TiSnS4 (titanium tin sulfide) [No. 12] was studied in r²SCAN+rVV10, where its Ti–S nearest-neighbor distance equals 2.44 angstrom and its Sn–S nearest-neighbor distance equals 2.53 angstrom. Within DFT-r2SCAN, hocartite (Ag2FeSnS4) is found to have a Fe–S nearest-neighbor distance of 2.32 angstrom, a Sn–S nearest-neighbor distance of 2.44 angstrom and an Ag–S nearest-neighbor distance of 2.54 angstrom. AgMg2AlSe4 (silver magnesium aluminum selenide) [No. 121] was studied in r²SCAN+rVV10, where its Al–Se nearest-neighbor distance equals 2.39 angstrom, its Mg–Se nearest-neighbor distance equals 2.56 angstrom and its Ag–Se nearest-neighbor distance equals 2.66 angstrom. Within DFT-r2SCAN, Ta5VC6 [C2/m] is found to have a Ta–C nearest-neighbor distance of 2.19 angstrom and a V–C nearest-neighbor distance of 2.19 angstrom. Within r²SCAN+rVV10, ordered Mg0.2Cd0.8S [No. 160] is found to have a Mg–S nearest-neighbor distance of 2.44 angstrom and a Cd–S nearest-neighbor distance of 2.53 angstrom. Within r²SCAN+rVV10, TaIrSe4 [Cm] is found to have a Ta–Se nearest-neighbor distance of 2.45 angstrom and an Ir–Se nearest-neighbor distance of 2.50 angstrom. Ag2HfCl6 (silver hafnium chloride) [No. 162] was studied in r²SCAN+rVV10, where its Hf–Cl nearest-neighbor distance equals 2.47 angstrom and its Ag–Cl nearest-neighbor distance equals 2.75 angstrom. vacancy-ordered double perovskite Cs2PtBr6 was studied in r²SCAN+rVV10, where its Pt–Br nearest-neighbor distance equals 2.49 angstrom and its Cs–Br nearest-neighbor distance equals 3.75 angstrom. Within DFT-r2SCAN, ErNiB4 (erbium nickel boride) [No. 55] is found to have a first-neighbor distance r(B–B) of 1.71 angstrom, a Ni–B nearest-neighbor distance of 2.20 angstrom and an Er–B nearest-neighbor distance of 2.56 angstrom. Within r²SCAN+rVV10, Ba6InN (barium indium nitride) [No. 12] is found to have a Ba–N nearest-neighbor distance of 2.70 angstrom and a Ba–In nearest-neighbor distance of 3.92 angstrom. Within r²SCAN+rVV10, Hf2NbSe6 (hafnium niobium selenide) [No. 12] is found to have a Nb–Se nearest-neighbor distance of 2.61 angstrom and a Hf–Se nearest-neighbor distance of 2.65 angstrom. Within r²SCAN+rVV10, TlPtSe (thallium platinum selenide) [No. 12] is found to have a Pt–Se nearest-neighbor distance of 2.44 angstrom and a Tl–Pt nearest-neighbor distance of 2.86 angstrom. HfVTe4 [P2/m] was studied in r²SCAN+rVV10, where its V–Te nearest-neighbor distance equals 2.75 angstrom and its Hf–Te nearest-neighbor distance equals 2.85 angstrom. iridarsenite (IrAs2) [No. 14] was studied in DFT-r2SCAN, where its Ir–As nearest-neighbor distance equals 2.43 angstrom and its first-neighbor distance r(As–As) equals 2.46 angstrom. BaNi2(AsO4)2 [R-3] was studied in r²SCAN+U, where its As–O nearest-neighbor distance equals 1.66 angstrom, its Ni–O nearest-neighbor distance equals 2.06 angstrom and its Ba–O nearest-neighbor distance equals 2.92 angstrom. DyMo6S8 [R-3] was studied in DFT-r2SCAN, where its Mo–S nearest-neighbor distance equals 2.41 angstrom and its Dy–S nearest-neighbor distance equals 2.70 angstrom. Within r²SCAN+rVV10, HfNb2Te6 (hafnium niobium telluride) [No. 12] is found to have a Nb–Te nearest-neighbor distance of 2.72 angstrom and a Hf–Te nearest-neighbor distance of 2.87 angstrom. Ni2AlO4 (nickel aluminum oxide) [No. 227] was studied in r²SCAN+U, where its Al–O nearest-neighbor distance equals 1.79 angstrom and its Ni–O nearest-neighbor distance equals 2.01 angstrom. Within DFT-r2SCAN, Bi2FeO6 (bismuth iron oxide) [No. 136] is found to have a Fe–O nearest-neighbor distance of 2.02 angstrom and a Bi–O nearest-neighbor distance of 2.16 angstrom. Within DFT-r2SCAN, EuPt2Si2 (europium platinum silicide) [No. 129] is found to have a Pt–Si nearest-neighbor distance of 2.44 angstrom and a Eu–Si nearest-neighbor distance of 3.21 angstrom. Within r²SCAN+rVV10, FeVTe2 (iron vanadium telluride) [No. 53] is found to have a first-neighbor distance r(Fe–Fe) of 2.34 angstrom, a Fe–Te nearest-neighbor distance of 2.60 angstrom and a Fe–V nearest-neighbor distance of 2.69 angstrom. Within r²SCAN+rVV10, C21H14NOP [No. 4] is found to have a C–H nearest-neighbor distance of 1.08 angstrom, a C–N nearest-neighbor distance of 1.16 angstrom, a first-neighbor distance r(C–C) of 1.35 angstrom and a P–O nearest-neighbor distance of 1.49 angstrom. Within DFT-r2SCAN, ZnPtF6 [R-3] is found to have a Pt–F nearest-neighbor distance of 1.95 angstrom and a Zn–F nearest-neighbor distance of 2.02 angstrom. Mg2P2Se6 [C2/m] was studied in r²SCAN+rVV10, where its P–Se nearest-neighbor distance equals 2.19 angstrom and its Mg–Se nearest-neighbor distance equals 2.74 angstrom. Within DFT-r2SCAN, orthorhombic Y2W3O12 is found to have a W–O nearest-neighbor distance of 1.77 angstrom and an Y–O nearest-neighbor distance of 2.23 angstrom. KPuBr4 [C2/m] was studied in r²SCAN+rVV10, where its Pu–Br nearest-neighbor distance equals 2.82 angstrom and its K–Br nearest-neighbor distance equals 3.26 angstrom. GdCu2O4 (gadolinium copper oxide) [No. 15] was studied in DFT-r2SCAN, where its Cu–O nearest-neighbor distance equals 1.84 angstrom and its Gd–O nearest-neighbor distance equals 2.40 angstrom. Within r²SCAN+rVV10, LiSc3Cl8 (lithium scandium chloride) [No. 166] is found to have a Li–Cl nearest-neighbor distance of 2.53 angstrom and a Sc–Cl nearest-neighbor distance of 2.54 angstrom. Within DFT-r2SCAN, BiMoO4 (bismuth molybdenum oxide) [No. 63] is found to have a Mo–O nearest-neighbor distance of 1.87 angstrom and a Bi–O nearest-neighbor distance of 2.24 angstrom. CuGa3As2Se2 [No. 115] was studied in DFT-r2SCAN, where its Cu–Se nearest-neighbor distance equals 2.40 angstrom and its Ga–As nearest-neighbor distance equals 2.44 angstrom. Within r²SCAN+rVV10, Ba6Se5S [No. 12] is found to have a Ba–S nearest-neighbor distance of 3.24 angstrom and a Ba–Se nearest-neighbor distance of 3.28 angstrom. brownmillerite Ca2MnGaO5 [No. 46] was studied in r²SCAN+U, where its Ga–O nearest-neighbor distance equals 1.82 angstrom, its Mn–O nearest-neighbor distance equals 1.92 angstrom and its Ca–O nearest-neighbor distance equals 2.30 angstrom.